Simulation summary

orthorhombic Sc5Pd2As (space group No. 69), neutral vacancy on the Pd sublattice, 32-atom supercell / BEEF-vdW / density of states N(E) averaged over approximately E_F ± 0.4 eV 1.069 states/eV per atom
monoclinic Y4Ni3RuGa (space group No. 8) / r²SCAN / density of states N(E) averaged over approximately E_F ± 0.4 eV 0.704 states/eV per atom / mixing energy relative to Y4Ni4Ga and Y4Ru4Ga in the C2/m structure -18.65 meV atom⁻¹
hexagonal V4GaC3 (space group No. 194), substitutional S on the C site (site 1 of 2), 16.7% S substitution / r²SCAN / density of states N(E) averaged over approximately E_F ± 0.4 eV 0.566 states/eV per atom
hexagonal Ru2B3 (space group No. 194) / HISS / density of states N(E) averaged over approximately E_F ± 0.4 eV 0.136 states/eV per atom
orthorhombic Sc2ZnAl3 (space group No. 25), neutral vacancy on the Sc sublattice (next to 10 Al, 2 Sc and 2 Zn), 36-atom supercell / HSE / density of states N(E) averaged over approximately E_F ± 0.4 eV 0.406 states/eV per atom
orthorhombic TiV6Mo5 (space group No. 65) / r2SCAN+SOC / density of states N(E) averaged over approximately E_F ± 0.4 eV 1.070 states/eV per atom
rhombohedral Hf2GaC (space group No. 160), substitutional Ge on the Ga site, 1 out of 7 / GGA-PBEsol / density of states N(E) averaged over approximately E_F ± 0.4 eV 0.335 states/eV per atom
orthorhombic LuScNi2Ga4 (space group No. 38) / optB88-vdW / density of states N(E) averaged over approximately E_F ± 0.4 eV 0.424 states/eV per atom
Si2C (space group I-4m2) / v2-sregTM / density of states N(E) averaged over approximately E_F ± 0.4 eV 0.136 states/eV per atom
monoclinic HfZr3Ir4Sn4 (space group No. 6) / GGA-PBEsol / density of states N(E) averaged over approximately E_F ± 0.4 eV 0.501 states/eV per atom / mixing energy relative to HfIrSn and ZrIrSn in the Pnma structure 0.017 meV atom⁻¹
rhombohedral BaMo6Te8 (space group No. 148), neutral vacancy on the Mo sublattice, 30-atom supercell / r²SCAN (remark: doubtful: the average over energy may be far from the value at the Fermi level itself, and can even change the other way) / density of states N(E) averaged over approximately E_F ± 0.4 eV 0.358 states/eV per atom
Zr5In2Sn (space group I4/mcm), Ge substituting for In, 1 in 8 / LDA / density of states N(E) averaged over approximately E_F ± 0.4 eV 1.111 states/eV per atom
trigonal Y4CNS2 (space group No. 164), neutral vacancy on the C sublattice, 32-atom supercell / MN15-L / density of states N(E) averaged over approximately E_F ± 0.4 eV 0.326 states/eV per atom
orthorhombic Ba2Mg4In3Ga (space group No. 21), substitutional Au on the In site (4-fold site), 1 out of 9 / MS-PBEl / density of states N(E) averaged over approximately E_F ± 0.4 eV 0.568 states/eV per atom
monoclinic MnRh2TeO8 (space group No. 10), neutral Mn-on-Rh antisite, 24-atom supercell / HSE / density of states N(E) averaged over approximately E_F ± 0.4 eV 0.067 states/eV per atom / spin polarisation near the Fermi level 61.47 % / cell spin magnetic moment 10 Bohr magnetons / highest spin moment of any atom 3.270 Bohr magnetons
hexagonal TiWCo4 (space group No. 187), neutral vacancy on the Co sublattice (site 2 of 3), 36-atom supercell / r²SCAN / density of states N(E) averaged over approximately E_F ± 0.4 eV 1.161 states/eV per atom / spin polarisation near the Fermi level -20.94 % / cell spin magnetic moment 34.31 Bohr magnetons / highest spin moment of any atom 1.667 Bohr magnetons
cubic YIn7 (space group No. 225), neutral In-on-Y antisite, 32-atom supercell / GGA-PBEsol / density of states N(E) averaged over approximately E_F ± 0.4 eV 0.485 states/eV per atom
hexagonal SrMg6Zn4 (space group No. 187), substitutional Pb on the Mg site (12-fold site), 1 out of 18 / GGA-PBEsol / density of states N(E) averaged over approximately E_F ± 0.4 eV 0.365 states/eV per atom
tetragonal Ba2In4GeSn3 (space group No. 115), neutral In-on-Sn antisite (5-fold site), 30-atom supercell / HSE / density of states N(E) averaged over approximately E_F ± 0.4 eV 0.284 states/eV per atom
tetragonal TaWNb2Co6Al6 (space group No. 107) / GGA-PBEsol / density of states N(E) averaged over approximately E_F ± 0.4 eV 0.875 states/eV per atom / spin polarisation near the Fermi level 0.14 % / highest spin moment of any atom 0.393 Bohr magnetons / mixing energy relative to TaNbCo3Al3 and WNbCo3Al3 in the P4mm structure 0.013 meV atom⁻¹
tetragonal Ti2VAu (space group No. 131), substitutional W on the Ti site, 1 out of 16 / HSE / density of states N(E) averaged over approximately E_F ± 0.4 eV 0.704 states/eV per atom
hexagonal Co3Si (space group No. 194), substitutional Cd on the Co site, 1 out of 18 / LDA / density of states N(E) averaged over approximately E_F ± 0.4 eV 1.387 states/eV per atom
In4Sb3Se (space group I-42m), neutral In-on-Se antisite, 32-atom cell / rMS-RPBEl / density of states N(E) averaged over approximately E_F ± 0.4 eV 0.178 states/eV per atom
rhombohedral Fe3CoSi4 (space group No. 146), neutral C interstitial, 32-atom supercell / GGA-PBEsol / density of states N(E) averaged over approximately E_F ± 0.4 eV 0.607 states/eV per atom / spin polarisation near the Fermi level -15.17 % / cell spin magnetic moment 7.897 Bohr magnetons / highest spin moment of any atom 0.615 Bohr magnetons
tetragonal RuCo8S8 (space group No. 139) / mBEEF / density of states N(E) averaged over approximately E_F ± 0.4 eV 0.485 states/eV per atom
Nb2WSi3C6 (space group P3m1), Sn substituting for C (site 1 of 6), 1 in 24 / r²SCAN / density of states N(E) averaged over approximately E_F ± 0.4 eV 0.290 states/eV per atom
trigonal ZrNb3CN3 (space group No. 156), substitutional P on the N site (site 1 of 3), 1 out of 12 / MS-B86bl / density of states N(E) averaged over approximately E_F ± 0.4 eV 0.380 states/eV per atom
rhombohedral Ti2Cr2CN3 (space group No. 166), neutral Cr-on-Ti antisite, 32-atom supercell / r²SCAN / density of states N(E) averaged over approximately E_F ± 0.4 eV 0.464 states/eV per atom / spin polarisation near the Fermi level 37.70 % / cell spin magnetic moment 21.97 Bohr magnetons / highest spin moment of any atom 2.442 Bohr magnetons
hexagonal V7PbAl4C4 (space group No. 187), intermediate pair configuration / r²SCAN / density of states N(E) averaged over approximately E_F ± 0.4 eV 0.587 states/eV per atom
monoclinic Fe3In4 (space group No. 12) / HSE03 / density of states N(E) averaged over approximately E_F ± 0.4 eV 0.282 states/eV per atom / spin polarisation near the Fermi level -6.99 % / highest spin moment of any atom 2.986 Bohr magnetons
trigonal Y2Pt4InGa (space group No. 164), substitutional Zn on the Pt site (next to 3 Ga, 4 Pt and 4 Y), 25% Zn substitution / HSE / density of states N(E) averaged over approximately E_F ± 0.4 eV 0.355 states/eV per atom
AuAgGe4P4 (space group P2/c) / LDA / density of states N(E) averaged over approximately E_F ± 0.4 eV 0.326 states/eV per atom